According to r²SCAN, C on Si's site next to S on C's site in 4H-SiC [P63mc] (4H polytype, charge +1, Cs symmetry, local vibrational mode: the only one, mostly of atoms other than the defect's C, in a phonon gap) (remark: its lab check passed, but had no case like this) has a harmonic vibrational wavenumber of 697 cm^-1.
According to DD-r²SCAN, ruthenium at the zinc position in ZnO (net spin 4 μB at charge +2 and 5 μB at charge +1, in a metastable form at charge +2) (remark: a lower electronic state was found; one vibration describes it poorly; such values missed their lab check) has a dimensionless Huang–Rhys coupling constant S for the defect relaxing in charge state +2 from its charge +1 geometry of 38, an effective mode energy in charge state +2, one-dimensional +2/+1 configuration coordinate of 40 meV, a dimensionless Huang–Rhys coupling constant S for the defect relaxing in charge state +1 from its charge +2 geometry of 53 and an effective mode energy in charge state +1, one-dimensional +2/+1 configuration coordinate of 38 meV.